Computed values

Calculations on tetragonal CuAl₂O₄ (space group I4₁/amd) with r2SCAN+U yield a r2SCAN+U BTE phonon MFP at 50% thermal conductivity accumulation at 300 K of 8.7 nm, a four-phonon contribution to the total scattering rate of heat-carrying phonons at 300 K (BTE, r2SCAN+U) of 9.7 % and a fraction of bulk lattice thermal conductivity retained at a grain size of 50 nm (300 K, r2SCAN+U) of 70.4 %.